First-principles data

additional S atom in a-TiN, in one cell, at the highest saddle of the easiest endless path, with nearby atoms Ti 2.22, Ti 2.25, Ti 2.32, Ti 2.39, Ti 2.47 Å away, without zero-point energy | RPBE on rescaled r2SCAN geometries (remark: not checked against measurements; a site's energy may be too low, if the glass itself settled; a most stable site has a host atom moved to another place, and a lower one may have been missed; an unconverged hop may be higher; for H in metallic glasses such barriers are mostly above the measured ones; a learned potential made the glass) | activation energy of diffusion 4.17 eV
additional C atom in a-W4N, in one cell, at the highest saddle of the easiest endless path, with nearby atoms W 1.94, W 1.96, W 2.22, W 2.28, W 2.30 Å away, without zero-point energy | PBEsol on rescaled r2SCAN geometries (remark: not checked against measurements; the glass itself settled at a site, which makes this unsure; a cell of the glass isn't fully settled; the settled glass's own saddles weren't calculated, which makes the barrier unsure; a most stable site has a host atom moved to another place, and a lower one may have been missed; for H in metallic glasses such barriers are mostly above the measured ones; a learned potential made the glass) | activation energy of diffusion 2.59 eV